| Formula | Symmetry | Case | Method | Remark | Result | experiment |
|---|---|---|---|---|---|---|
| Ba2HfTe4 | P21/m | - | r²SCAN | - | length of lattice vector a 7.902 Å; length of lattice vector b 7.836 Å; lattice constant c 9.737 Å | - |
| hafnium tungsten iridium oxide (Hf₂WIrO₈) | Cmm2 | (010) slab, d_slab = 10.2 Å | HISS | - | work function 4.33 eV | - |
| Ba-Rh-In compound BaRh₂In | P6₃/mmc | - | BEEF-vdW | - | calculated band-gap energy 0.00 eV | - |
| manganese tin selenide (MnSnSe₄) | P2/m | ultrathin sheet, 1L | PBEsol+SOC | - | magnetic moment per atom 0.48 μ_B/atom | - |
| WMoS₃Se | P2/m | - | LAK | - | calculated band-gap energy 1.06 eV | - |
| Hf-Ta-Ag compound HfTa₅Ag₂ | P4̄m2 | - | PET-OMAD-S (machine-learned potential) | - | E_form 0.21 eV/atom | - |
| alpha-diarsenic tritelluride | - | - | mBJ | - | calculated widest DOS gap near the Fermi level EF 0.638 eV; calculated occupied-unoccupied gap 0.638 eV | band gap = 1.0 eV (monoclinic, 0 K) |
| CrGe | P6/mmm | (10-10) surface, 18.6 Å film | r²SCAN | - | γ_surf 1.88 J m⁻² | - |
| Mg₂CdS₂Se (010) | Cmc2₁ | d_slab = 7.1 Å | GGA-PBEsol | - | ionisation energy 6.26 eV | - |
| Al₃Ga₅As₇Sb | Pm | - | MACE-MPA-0+D3(BJ) (machine-learned potential) | - | Hill shear modulus 33.33 GPa; Hill Young's modulus EH 86.99 GPa; ω_max(Γ) of the simulation cell 355.6 1/cm; ν_VRH 0.305; empirically predicted hardness HV 5.032 GPa; vL (polycrystal) 5.003 km s⁻¹ | - |
| magnesium ditelluride (MgTe₂) | Pnnm | (010) slab, d_slab = 14.1 Å | HISS+SOC | - | electron affinity 3.72 eV | - |
| Mn5Si3-type pentatitanium trisilicide | - | niobium incorporated on the titanium sublattice (8-fold site), 1/20 substitution | PET-OMAD-S (machine-learned potential) | - | ΔE_sub 0.21 eV | - |
| V-Mo-Ni-Ga compound VMoNi₁₂Ga₂ | I4/mmm | - | GGA-PBEsol | - | calculated band-gap energy 0.00 eV | - |
| thortveitite-type cobalt(II) pyroarsenate | - | - | GGA-PBEsol | doubtful: it relaxed to a cell whose proportions differ from the given one's by over 8% | largest atomic spin magnetic moment 2.528 μB | - |
| half-Heusler TiPtGe | F-43m | Rh substituting for Ti, 1 in 8 | AM05 | doubtful: it includes the strain energy of another functional's geometry | ΔE_sub 3.81 eV | - |
| Zr-Rh-Al compound ZrRh₅Al₄ | - | (101) slab, roughly 9 angstroms thick, using the ordered phase's crystallographic axes, outermost aluminum atoms replaced by indium | HSEsol | - | calculated band-gap energy 0.00 eV | - |
| In₂SbP | P4̄m2 | - | r²SCAN | - | ΘD (elastic) 239.3 K | - |
| Y-Rh-Ga compound YRh₂Ga₂ | P4/nmm | (100) slab, d_slab = 8.4 Å | HISS | - | DOS near EF (about ±0.2 eV) 0.350 states/eV per atom | - |
| Sr₂Cu₂CoO₂S₂ | I4/mmm | zinc incorporated on the copper sublattice, 1/8 substitution | HSE | doubtful: the cells may be in different spin or electronic states, so their differences needn't come from the stated change | net μ_spin per cell 8.998 μB; largest atomic spin magnetic moment 2.542 μB | - |
| SnSe2 | R-3m | - | rVV10 | - | DOS near EF (about ±0.2 eV) 0.276 states/eV per atom; ⟨vF⟩ 2.782 10⁵ m/s | - |
| Ga4Al4As7Sb | Cm | Ge substituting for Al (site 4 of 4), 1 in 8 | DFT-LDA | - | calculated occupied-unoccupied gap 0.000 eV | - |
| Sb₆S₄Te₅ | C2/m | ultrathin sheet, N = 2 layers | DFT-LDA | - | calculated band-gap energy 0.48 eV | - |
| Rb₂TeSe₂ (110) | Cmc2₁ | d_slab = 12.7 Å | N12-SX | - | calculated minimum vertical band gap 2.011 eV | - |
| Ni-Zn-Al compound Ni₄ZnAl₃ | P4/mmm | - | SevenNet-0 (machine-learned potential) | - | V/N 12.1 Å^3/atom | - |